Computed values

Crystal, Space group, Case, Method, Remark, Result
Sr10Al4Si6O, Immm, "r2SCAN structure, axes a < b < c", PBEsol + Boltzmann transport with a constant relaxation time, the same calculation in r2SCAN missed its lab check on Hall coefficients for a constant mean free path; the mean Hall coefficient's sign depends on the scattering that is assumed; so anisotropic that a polycrystal's value can lie far from the mean, ordinary weak-field Hall coefficient at 295 K (negative if electron-like) (field along a) -26.0 ×10⁻¹⁰ m³/C; ordinary weak-field Hall coefficient at 295 K (negative if electron-like) (field along b) -37.9 ×10⁻¹⁰ m³/C; ordinary weak-field Hall coefficient at 295 K (negative if electron-like) (field along c) -14.0 ×10⁻¹⁰ m³/C; ordinary weak-field Hall coefficient at 295 K (negative if electron-like) (averaged over directions) -26.0 ×10⁻¹⁰ m³/C
a-InGaZnO4 model prepared by cooling at 3 K/ps, -, "O atom (bonded to 2 In and 2 Ga at 1.81 to 2.29 Å), defect-free, quenched sample 8", LAK on r2SCAN geometries, such values missed their lab check; a learned potential made the glass, quadrupole coupling C_Q of ¹⁷O -1.98 MHz
organosilicate glass (SiCOH) with one methyl group to each Si (modelled as Si22C22O33H66), -, "one N2 molecule, at one cell's bottleneck, centred 1.81 Å from the nearest atom of the undisturbed glass, closest contact N to H 2.46 Å, at the transition state", r2SCAN+rVV10, "the glass is a bond-switching model; one of the path's saddles is unconfirmed, so the barrier may be too low", Bader charge of the molecule -0.02 e; bond length in the molecule 1.112 Å; largest displacement of an atom of the glass 1.83 Å; strain energy of the glass 0.28 eV
Cl_i in a-In-Ga-Zn-O (In:Ga:Zn = 1:3:6), -, "charge -1, as a chloride ion, with Cl bonded to Zn at 2.28 Å, Zn at 2.34 Å", r2SCAN, a learned potential made the glass, "highest harmonic wavenumber of the defect's atoms, with the host held 280 cm-1; Bader charge of that Cl -0.66 e"
interstitial H in amorphous In-Ga oxide (In:Ga = 1:1), -, "charge -1, with H bonded to Ga at 1.71 Å, In at 1.85 Å, and 2.55 Å from the nearest O", r2SCAN, a learned potential made the glass; this method's wavenumbers just missed their lab check, highest harmonic wavenumber of H 1605 cm-1; Bader charge of H -0.43 e
wurtzite GaN, P63mc, "Ge on N's site, net spin 2 μB at charge +3 and 3 μB at charge +2", r2SCAN, one charge is never the lowest (negative U); the same atoms are lower as another defect; the spin is unsure; a lower electronic state was found; one vibration describes it poorly; one charge would lose its carrier to a band; such values missed their lab check, "effective phonon energy (charge +3, along the +3/+2 configuration coordinate) 26 meV; Huang Rhys factor (charge +2, from the geometry of charge +3) 78; effective phonon energy (charge +2, along the +3/+2 configuration coordinate) 29 meV; emission width at 0 K (electron capture at charge +3) 0.36 eV"
F_i in a-In-Ga-Zn-O (In:Ga:Zn = 10:1:1), -, "at a site where it rests at charge -1 as a fluoride ion, with F bonded to Zn at 2.05 Å, In at 2.33 Å, In at 2.35 Å, Fermi level at the conduction band minimum, against ½F2", r2SCAN, a learned potential made the glass; not checked against measurements; one site in one model, formation energy (charge -1) -2.68 eV
gas-phase dissociative ionization e⁻ + WCp2H2 → WCpH2⁺ + Cp + 2 e⁻, -, -, PBE0-D3(BJ)//ωB97X-D3(BJ), not checked against measurements, thermochemical threshold energy at 0 K 12.18 eV
an isolated pair of neutral Ti and Cu atoms, -, "lowest electronic state found, classical scattering by the repulsive part of the potential, Ti striking Cu at rest, by laboratory energy", scalar-relativistic r2SCAN, not checked against measurements, nuclear stopping cross section (at 175 eV) 273 eV Å²; nuclear stopping cross section (at 526 eV) 497 eV Å²; nuclear stopping cross section (at 1753 eV) 883 eV Å²; nuclear stopping cross section (at 5260 eV) 1370 eV Å²
gas-phase dissociative ionization e⁻ + PH2(SiMe3) → PH2⁺ + SiMe3 + 2 e⁻, -, -, B2GP-PLYP-D3(BJ)//ωB97X-D3(BJ), not checked against measurements, thermochemical threshold energy at 0 K 12.96 eV
gas-phase bond fission of SnF2Br2 yielding SnF2Br + Br, -, -, r2SCAN-D4//ωB97X-D3(BJ), not checked against measurements, bond dissociation energy at 0 K 2.98 eV
β-ZrF4 (100) surface, -, "reaction Zr(NH2)2* + 2 F* → Zr vacancy + ZrF2(NH2)2(g) at a top Zr atom (originally bonded to 6 F), 1.54 nm² cell", HSE06-D3(BJ)//r2SCAN+rVV10, not checked against measurements; a state may be metastable, desorption energy of the etch product 3.89 eV
Cl on S's site in free-standing monolayer 2H-MoS2, -, -, r2SCAN+rVV10, not checked against measurements, formation energy when neutral (from Cl2 gas and α-S) 1.00 eV
[Mo(OH)2(H2O)4]⁺(aq) = [Mo(OH)3(H2O)3](aq) + H⁺(aq), -, -, LC-ωPBE-D3(BJ)/SMD//B3LYP-D4 with no outer waters and a literature proton hydration energy, the same calculation in ωB97M-V/SMD missed its lab check; the method's mean absolute error on like measurements is 4.1 log units, pKa at 25 °C 10.4
gas-phase dissociative ionization e⁻ + Ru(PhEt)(chd) → Ru(chd)⁺ + PhEt + 2 e⁻, -, "PhEt: ethylbenzene, chd: 1,3-cyclohexadiene", PBE0-D3(BJ)//ωB97X-D3(BJ), not checked against measurements, thermochemical threshold energy at 0 K 9.18 eV
the reaction CHC(O)CHCO* + O* → CC(O)CHCO* + OH* on Ru(10-11), -, -, r2SCAN+rVV10//rev-vdW-DF2, not checked against measurements, reaction energy (each species adsorbed separately) 0.09 eV
WSi2, I4/mmm, "dissolved Au, rich limits set by the pure elements or spontaneous vacancies, ignoring other compounds", PBEsol on r2SCAN geometries, the same calculation in r2SCAN missed its lab check; may not be converged with the cell's size; this route is in doubt, "equilibrium activation energy of diffusion by W vacancies, from its most stable site (W-rich) 11.34 eV; equilibrium activation energy of diffusion by Si vacancies, from its most stable site (W-rich) 2.46 eV; equilibrium activation energy of diffusion by W vacancies, from its most stable site (Si-rich) 8.16 eV; equilibrium activation energy of diffusion by Si vacancies, from its most stable site (Si-rich) 3.30 eV"
gaseous Rh(OH)2⁺, -, cation of: dihydroxorhodium, ωB97M-V//ωB97X-D3(BJ), a ground state's spin is unsure, ground-state spin multiplicity 1
HCl + Sn(OH)2(CH3)(OSn(OH)2(CH3)) → SnCl(OH)2(CH3) + Sn(OH)3(CH3) (in water), -, "undissociated molecules at 1 mol/L in pure water, no explicit solvent", ωB97M-V/SMD//B3LYP-D4, checked against only a few measurements, Gibbs energy of reaction at 25 °C -75.0 kJ/mol; electronic energy of reaction -53.9 kJ/mol
SiO2(101) surface (α-cristobalite) bearing 4.9 OH/nm² as single silanols, -, "reaction O-GaMe2* + H2O → O-GaMe(OH)* + CH4 (co-reactant's ligand exchange; following O-H* + GaMe3 → O-GaMe2* + CH4; the grafted Ga is bonded to one O and one OH of the surface), 1.63 nm² cell", r2SCAN+rVV10, this method missed its lab check on barriers, activation barrier (from the adsorbed state) 1.16 eV; transition-state energy (relative to the separated reactants) 0.28 eV; reverse barrier (from the adsorbed products) 1.06 eV
beta-silicon nitride, -, "point defect Au_i, net spin 0 μB at charge +1 and 1 μB at charge 0", HISS + one-dimensional multiphonon theory with HSE06 coupling, "other routes probably dominate; such values missed their lab check badly, and real capture can be far faster", direct multiphonon capture cross-section at 300 K (electron capture at charge +1) 1e-19 cm²
CH2⁻ formation from CF3CH2 by gas-phase DEA with loss of neutral CF3, -, "parent molecule: 2,2,2-trifluoroethyl radical", PBE0-D3(BJ)//ωB97X-D3(BJ), not checked against measurements, thermochemical threshold energy at 0 K 3.95 eV
near-interfacial (V_O + F) defect in the a-Al2O3/bixbyite In2O3(001) heterostructure, -, 1.9 Å into the amorphous Al2O3 from interface 1, HSE06, one site in one model; includes a wider rearrangement of the stack; a lower structure may be missing; not checked against measurements, "passivation reaction energy (negative if exothermic) exchanging atoms with F2 molecules (Fermi level at mid-gap of bixbyite In2O3) -2.50 eV; passivation reaction energy (negative if exothermic) from HF, releasing 1/2 H2 (Fermi level at mid-gap of bixbyite In2O3) 0.41 eV"
4H-silicon carbide, P63mc, "Mg_Si–Vac_Si, 4H polytype, charge +1, spin 3/2, on the quasi-cubic site of Si and the quasi-cubic site of Si, about C1 symmetry, nucleus: C with 4 Si at 1.88 to 1.90 Å, 2.94 Å from the atom with the most spin", HSE06, a state with opposed spins is lower; the ground state is unsure, principal ¹³C hyperfine value (smallest in size) 6.21 MHz; principal ¹³C hyperfine value (middle in size) 7.33 MHz; principal ¹³C hyperfine value (largest in size) 15.6 MHz; core-polarization part of the isotropic ¹³C hyperfine coupling -3.55 MHz